Calculated properties

DFT (LDA) gives the CrRu<sub>2</sub>(001) surface (space group C2/m, No. 12) (6.0 Å slab) (remark: doubtful: it includes the strain energy of another functional's geometry) a surface energy of 3.81 J/m2.
DFT (LDA) predicts that the MgPd<sub>3</sub>Cu<sub>2</sub>(10-10) surface (space group P-3m1, No. 164) (3.7 Å slab) (remark: doubtful) has a density of states within about 0.2 eV of the Fermi level of 0.362 states/eV per atom.
DFT-PBEsol predicts that the BiSF(11-20) surface (space group P6<sub>3</sub>mc, No. 186) (4.0 Å slab) has a surface energy of 0.35 J/m2.
SG4 gives the CdZn<sub>2</sub>S<sub>3</sub>(10-10) surface (space group P31m, No. 157) (11.7 Å slab) an ionization energy of 5.83 eV.
hybrid DFT (HSE06) gives a neutral C vacancy (next to 6 Nb) in Hf2TaNb3C6 (space group P-3m1) (48-atom cell) a density of states within about 0.4 eV of the Fermi level of 0.248 states/eV per atom.
DFT (LDA) gives the Mg<sub>2</sub>La<sub>3</sub>In<sub>4</sub>(001) surface (space group C2/m, No. 12) (17.2 Å slab) a work function of 3.52 eV.
rVV10 gives a sheet of Sb2AsSe2 (space group C2/m) (1 layer) a cleavage energy of 0.56 J/m2.
DFT (r2SCAN) predicts that the Cd<sub>Al</sub> defect (site 3 of 3) in Ga<sub>2</sub>Al<sub>3</sub>BAs<sub>6</sub> (space group Cm, No. 8) (site fraction 1/18) has a calculated widest gap near the Fermi level of 0.721 eV and a calculated gap between filled and empty levels of 0.000 eV.
r2SCAN+SOC gives the Sr<sub>2</sub>Pt<sub>2</sub>Al<sub>3</sub>(100) surface (space group C2/m, No. 12) (14.6 Å slab) a density of states within about 0.2 eV of the Fermi level of 0.478 states/eV per atom.
PET-MAD-S 1.6 (machine-learned potential) gives a neutral Y vacancy in YZrN2 (space group P4/mmm) (32-atom cell, from the pure elements) a formation energy of 4.48 eV.
MACE-MPA-0+D3(BJ) (machine-learned potential) predicts that Ba<sub>2</sub>SrIn<sub>2</sub>As<sub>3</sub>P (space group Cm, No. 8) has a shear modulus (Hill average) of 21.57 GPa, a Young's modulus (Hill average) of 55.37 GPa, a highest zone-centre vibration of the computed cell of 227.5 cm⁻¹, an energy of mixing from Ba2SrIn2As4 and Ba2SrIn2P4 in the C2/m structure of 6.434 meV/atom, a Poisson's ratio (Hill average) of 0.283 and a longitudinal speed of sound in a polycrystal of 3.646 km/s.
r2SCAN+rVV10 gives Ni<sub>5</sub>Ga<sub>2</sub>Si (space group I4/mmm, No. 139) a calculated band gap of 0.00 eV.
DFT (r2SCAN) gives a neutral Ni vacancy (7-fold site) in Hf2CoNi2Si4 (space group P3m1) (36-atom cell, from the pure elements) a formation energy of 1.97 eV.
HISS gives ZrNiSi (space group Pnma, No. 62) (remark: doubtful: the average over energy may be far from the value at the Fermi level itself, and can even change the other way) a density of states within about 0.4 eV of the Fermi level of 0.198 states/eV per atom.
GAM gives Al substituting for Ge in beta-MoGe2 (space group I4/mmm) (1 in 18) (remark: doubtful: it includes the strain energy of another functional's geometry) a substitution energy of -0.12 eV.
DFT-PBEsol predicts that LaPdGaAl (space group R3m, No. 160) (remark: without LO-TO splitting) has a highest zone-center phonon frequency of 296 cm-1.